Calculated properties

[PBEsol] TiZr2TaSi4 (space group Pmmm): calculated band gap = 0.00 eV
[HSE06@PBE] H2CdGeO4 (space group Pm, monoclinic), -1% isotropic strain within the (001) plane: calculated band gap = 3.04 eV
[r2SCAN] CoMnNa14O9 (space group P3, trigonal): largest spin moment on one atom = 4.380 μB
[PBEsol] Re4As6S3 (space group R3m, rhombohedral), under uniaxial strain of -2% in the [11-20] direction: mean transverse strain = 0.502 %
[PBE] AlBiSc2O6 (space group R3, rhombohedral): mean electron mass = 0.91 m_e
[MACE-MPA-0 (machine-learned potential)] ZnEuS2 (space group R-3m, rhombohedral): lowest optical phonon at the zone centre (negative if imaginary) = 40.24 cm⁻¹
[LDA] Al3ScO6 (space group P-3m1, trigonal), under 12 GPa: calculated smallest direct gap = 4.477 eV
[PET-OMAD-S (machine-learned potential)] ordered Y5Ge1.5Si1.5 (space group P-62m, hexagonal), under uniaxial strain of -0.75% in the [0001] direction: energy relative to the unstrained cell = 0.409 meV/atom, uniaxial stress, positive in tension = -0.715 GPa
[r2SCAN] ordered Ga0.375Al0.625As (space group P3m1, trigonal), P3m1-type order, 12% pairs of dissimilar atoms: energy of formation = -0.56 eV/atom
[PBEsol] GeSi3O8 (space group P2/m), -2.4% uniaxial strain along [100]: longest distance from Ge to its first shell of neighbours = 1.913 Å, mean transverse strain = 0.702 %
[PBE] LiInTe2 (space group P-4m2): mean electron mass = 0.13 m_e
[PBE] Cd3ZnSn2SSe5 (space group P3m1, trigonal): hole mass (harmonic mean over directions) = 0.956 m_e